Computed values

formula	symmetry	functional	refractive index at 589 nm (across c)	refractive index at 589 nm (along c)
FrK$_{2}$Au$_{3}$Bi$_{2}$	No. 166	r2SCAN shifted to the HSE06 gap + SOC	4.11	3.86